Calculated properties

Q: What does r2SCAN give for an O atom (bonded to 1 Ga and 2 Zn; 3.02 Å from the defect) at an O vacancy holding one H (charge +1; as H on metal; the missing O was bonded to 2 Ga and 1 Zn; nearest metals Ga at 1.8 Å, Ga at 1.9 Å, Zn at 2.2 Å, Ga at 2.9 Å and Zn at 3.4 Å) in amorphous In-Ga-Zn oxide (In:Ga:Zn = 1:3:2) (remark: such values missed their lab check; a learned potential made the glass)?
A: The oxygen-17 quadrupolar coupling C_Q is 4.78 MHz and the quadrupolar asymmetry parameter η_Q is 0.43.

Q: What does r2SCAN give for the 24 In atoms in amorphous In-Ga-Zn oxide (In:Ga:Zn = 2:3:1) (defect-free, quenched sample 5) (remark: not checked against measurements; a learned potential made the glass)?
A: The mean initial-state In 1s BE shift of the 8 atoms with 5 O nearest neighbors (vs. the overall In mean) is 0.06 eV and the mean initial-state In 1s BE shift of the 16 atoms with 6 O nearest neighbors (vs. the overall In mean) is -0.03 eV.

Q: What does r²SCAN with semicore states give for an O atom (bonded to 3 In and 1 Zn at 2.01 to 2.31 Å) in amorphous ternary oxide containing indium and zinc in a mole ratio of 5 to 1 (quenched structure 3, no defects) (remark: such values missed their lab check; a learned potential made the glass)?
A: The oxygen-17 quadrupolar coupling C_Q is -1.76 MHz.

Q: What does LC-ωPBE-D3(BJ)/SMD//B3LYP-D4 give for the aqueous cleavage of the Si-N bond of Si(NH2)2(OH)-NHSiH3 (a cluster model of silicon nitride) by H3PO4 (4 further explicit waters, etchant at 1 mol/L, associative path) (remark: this method missed its lab check; the change with temperature is unreliable; probably overstates the barrier, as another protonated group would leave first; ωB97M-V's Si-N barriers are far below those from measured etch rates)?
A: The decadic logarithm of the Eyring–Polanyi rate per bond in s⁻¹ at 80 °C with etchant at 1 mol dm⁻³ is 8.2 and the decadic logarithm of the Eyring–Polanyi rate per bond in s⁻¹ at 160 °C with etchant at 1 mol dm⁻³ is 8.8.

Q: What does r²SCAN+rVV10 give for the etch step HBr(g) → Br (on 1 Ti) + H (on 1 O), with the surface's Ti-F formed (HBr splitting its H-Br bond, starting over Ti and O) on fluorinated anatase TiO2(001), with 4.7 terminal F per nm² (1.28 nm² cell)?
A: The zero-point energy change upon adsorption prior to reaction is 0.03 eV and the change in zero-point energy from the separated reactants to the product is 0.12 eV.

Q: What does PBEsol give for a BaTiO3/CaTiO3 superlattice (perovskite structure, (111) orientation) (2 and 2 cation planes in turn, stress-free, space group R3, pseudocubic axes a ≤ b ≤ c, single domain at 0 K and fixed strain) (remark: the same calculation in r2SCAN+rVV10 missed its lab check; the cell is polar, so this may be a frozen ferroelectric's response)?
A: The average static dielectric constant is 68.0, the out-of-plane static dielectric constant is 46.2, the a-axis static dielectric constant is 68.0, the static permittivity in the b direction is 68.0 and the static dielectric constant along c is 68.0.

Task: estimate the HSE06-D3(BJ) on r²SCAN+rVV10 geometries result for a parallel MoSi2N4 bilayer in the intermediate stacking midway from AbBcBbA BcCaCcB to AbBcBbA CaAbAaC (at 4 GPa vertical pressure, sites listed from the bottom up, capitals for anions) (remark: not checked against measurements; sensitive to the layer spacing, which this method didn't relax).
Answer: energy (enthalpy) relative to AbBcBbA BcCaCcB stacking 31.64 meV per unit cell

Task: estimate the binary-encounter-Bethe (BEB) theory on G0W0 levels//ωB97X-D3(BJ) result for gaseous BMe2(NH2) (name: aminodimethylborane) (remark: not checked against measurements).
Answer: ⟨σ_ion v⟩ for Maxwellian electrons at kT_e = 2 eV 1.8e-16 m³/s, ⟨σ_ion v⟩ for Maxwellian electrons at kT_e = 3 eV 1.8e-15 m³/s, ⟨σ_ion v⟩ for Maxwellian electrons at kT_e = 5 eV 1.3e-14 m³/s and ⟨σ_ion v⟩ for Maxwellian electrons at kT_e = 10 eV 7.5e-14 m³/s

Task: estimate the B3LYP-D4/C-PCM result for the first transition state in the aqueous cleavage of the Ge-Ge bond of Ge(OH)F2-GeH3 (a cluster model of germanium) by water (3 further explicit waters, in pure water, associative path; at this point: Ge-O forms and H transfer).
Answer: d(Ge–Ge) for the bond to the leaving group 2.437 Å, absolute value of the imaginary frequency 79 cm^-1, length of the forming Ge–O bond 2.099 Å and angle between the forming bond and the leaving-group bond 99 degrees

Task: estimate the transition-state theory on PBE0-D3(BJ) on r²SCAN+rVV10 geometries result for one HF molecule in regular-density glassy SiO2 (structure created by bond switching) (remark: not checked against measurements; the glass is a bond-switching model; may hold only below about 10^3 Pa; uncertain by an order of magnitude or more; a real film may be far more permeable).
Answer: decadic logarithm of the gas permeability coefficient in mol/(m s Pa), low-concentration limit, 25 °C, median of 5 model cells -17.2

Q: What does DD-PBE0 on HSE06 geometries give for the H_i–Sn_Ga pair in wurtzite GaN in P6_3mc, hexagonal (q = +1, S = 1/2, approximate Cs symmetry) (remark: this charge is never the stable one)?
A: The spin population summed over all Ga atoms is 0.06 electrons, the spin population summed over all H atoms is 0.05 electrons, the spin population summed over all N atoms is 0.50 electrons and the spin population summed over all Sn atoms is 0.38 electrons.

Task: estimate the r2SCAN result for the N_i–Nb_Hf pair in m-HfO2 (charge 0, on the O site with 3 Hf at 2.04 to 2.14 Å, atom: N with 1 O at 1.47 Å, 1 Nb at 2.02 Å and 2 Hf at 2.17 to 2.24 Å, part of the defect).
Answer: ground-state q_Bader(N) -0.84 e

Task: estimate the rev-vdW-DF2 with HSE06 band edges result for erbium at the lead position in ordered PbZr0.5Ti0.5O3 in R3m, #160 (Wyckoff 3a site with 9 O neighbours, mean distance 2.77 Å, chemical potentials set to the elemental phases) (remark: the guest's 4f shell is frozen; not checked against measurements).
Answer: defect formation energy with E_F halfway between the VBM and CBM -5.04 eV and preferred defect charge q with the electron chemical potential at mid-gap 1 e

Q: What does r²SCAN-D4/SMD//B3LYP-D4 give for the aqueous cleavage of the Ti-O bond of Ti(OH)3-OTi(OH)3 (a cluster model of TiO2) by F⁻ (2 further explicit waters, etchant at 1 mol/L, a path on which the metal first binds the new group) (remark: this method missed its lab check; includes the metal's uptake of water; the metal may hold too few waters; forms with a further bridge, which can be much lower, were left out)?
A: The G_rel of the reactant complex (RC) at 25 °C, with the infinitely separated reactants set to zero is -22.2 kJ/mol, the Gibbs free energy of the first transition state (Ti-F bond formation) relative to the separated reactants at 25 °C is -7.4 kJ/mol, the Gibbs energy with respect to the infinitely separated reactants of the intermediate with the bond intact and a new group other than water coordinated to the metal at 25 °C is -36.1 kJ/mol, the relative free energy of TS2 at 25 °C (Ti-O cleavage, separated reactants taken as zero) is 1.0 kJ/mol and the G(product complex) − G(separated reactants) at 25 °C is -3.4 kJ/mol.

Q: What does r²SCAN + a Boltzmann size-effect model give for Nb3B4 in Immm, orthorhombic (J ⟂ [1-10] within the (111) surface plane, single crystal, Fuchs-Sondheimer-type diffuse surfaces with p = 0) (remark: not checked against measurements; its bulk resistivity comes from a calculation that missed its lab check)?
A: The resistivity of a 5 nm wide square wire at 295 K is 35.2 micro-ohm cm, the resistivity of a 10 nm wide square wire at 295 K is 23.1 micro-ohm cm and the resistivity of a 20 nm wide square wire at 295 K is 16.9 micro-ohm cm.

Q: What does binary-encounter-Bethe (BEB) theory on G0W0 levels//ωB97X-D3(BJ) give for gaseous Sn(CF3) (name: (trifluoromethyl)tin) (remark: this method missed its lab check)?
A: The total electron ionization (EI) cross-section maximum is 9.16 Å².

Task: estimate the r²SCAN+rVV10 result for the reaction Si-Si + HCl → Si-Cl + H-Si of one molecule with one Si-Si bond in Si44O66 model of amorphous SiOₓ with x = 1.5 (one bond (d = 2.42 Å) picked for its low-lying product, attacked Si with 2 O and 2 Si neighbours, leaving Si with 2 O and 2 Si neighbours at 102°, 111°, 117° to the bond) (remark: barely checked against measurements; the glass is a bond-switching model; other bonds change too; probably about 0.2 eV too low, to judge by coupled cluster on molecules; the highest of 3 saddles).
Answer: TS energy (relative to the isolated molecule and bare glass) 1.45 eV and reaction barrier measured from the molecule's most stable state beside the bond 1.68 eV

Task: estimate the r2SCAN result for an O atom (bonded to 2 In and 1 Ga; 3.80 Å from the defect) at an O vacancy (charge 0; the missing O was bonded to 2 In and 2 Ga; nearest metals In at 2.0 Å, Ga at 2.0 Å, Ga at 2.4 Å, In at 2.9 Å and In at 3.4 Å) in amorphous ternary oxide containing indium and gallium in a mole ratio of 1 to 1 (remark: such values missed their lab check; a learned potential made the glass).
Answer: oxygen-17 quadrupolar coupling C_Q 5.63 MHz and quadrupolar asymmetry parameter η_Q 0.23

Task: estimate the harmonic transition-state theory on rev-vdW-DF2 result for the reaction Ir(C2H4)2(Cp)* → Ir(C2H4)2* + (Cp)* on Ir(111) precovered with 1.2 (Cp) per nm² (lateral cell area: 1.61 nm²) (remark: this method missed its lab check on clean surfaces' barriers; DFT didn't follow the whole path; may be too fast, as any rise to the separated fragments isn't counted).
Answer: log10 k_f(200 °C) in s⁻¹ 3.0, log10 k_f(300 °C) in s⁻¹ 4.5 and log10 k_f(400 °C) in s⁻¹ 5.6

Q: What does r2SCAN give for P63mc 4H-SiC with 6.25% Be occupancy of the C sublattice (3.0×10²¹ cm⁻³) (periodic neutral impurity centers of 3m symmetry, pseudo-cubic site with a first shell of 4 Si, pristine r2SCAN lattice vectors, non-SOC calculation) (remark: not checked against measurements; another form is close in energy, and other methods may prefer it; the valence band edge is ill-defined)?
A: The computed average energy of the third-lowest majority-spin impurity band within the band gap, referenced to the valence band maximum is 1.35 eV, the computed bottom of the third-lowest majority-spin impurity band in the gap (above the valence band edge) is 0.77 eV, the computed top of the third-lowest majority-spin impurity band in the gap (above the valence band edge) is 2.05 eV, the third-lowest in-gap impurity band occupancy, majority channel is 33 %, the share on Be of the third-lowest majority-spin impurity band in the gap is 30 % and the share on Be's neighbors of the third-lowest majority-spin impurity band in the gap is 36 %.

Task: estimate the r2SCAN result for orthorhombic antipolar Hf0.5Zr0.5O2 (space group No. 61, Pbca) containing yttrium on 12.5% of its cation sites and charge-balancing oxygen vacancies on 3.12% of its O sites (in-plane lattice fixed to the polar phase's (001) plane at -2% biaxial strain, most stable orientation of this phase, one Hf14Zr14Y4O62 special quasirandom structure) (remark: not checked against measurements).
Answer: ΔE relative to the polar Pca2_1 film -30.6 meV per formula unit

Q: What does PBEsol on HSE06 geometries give for the Y_Al–Y_Al pair in wurtzite AlN in P6_3mc, hexagonal (charge -1, spin 1/2, about Cs symmetry, nucleus: N with 4 Al at 1.87 to 1.94 Å, 3.64 Å from the atom with the most spin)?
A: The ¹⁴N isotropic hyperfine coupling constant is 24.6 MHz, the ¹⁴N dipolar HFCC A_dip (A∥ = A_iso + 2A_dip) is 0.70 MHz and the Voronoi spin population of the atom is 0.037 electrons.

Q: What does LAK on r²SCAN geometries give for an O atom (bonded to 3 Ga; 3.22 Å from the defect) at interstitial H (charge -1; as a hydroxyl; nearest metals Zn at 2.4 Å, Ga at 2.5 Å, Ga at 2.6 Å, Zn at 2.7 Å and Ga at 3.0 Å) in amorphous ternary oxide containing gallium and zinc in a mole ratio of 1 to 1 (remark: such values missed their lab check; a learned potential made the glass; metals trap two of the electrons; includes a lasting rearrangement of the glass)?
A: The oxygen-17 quadrupolar coupling C_Q is 4.23 MHz.

Task: estimate the HSE06 result for the O_i–Hf_Al pair in corundum (Al2O3) (most stable geometry for each charge state) (remark: not checked against measurements).
Answer: ε(1+/1−) − E_v 3.42 eV, pressure coefficient of the (+1/-1) transition level relative to the valence band maximum -3 meV/GPa and d(E_C − E_T)/dp, +1/-1 level 55 meV/GPa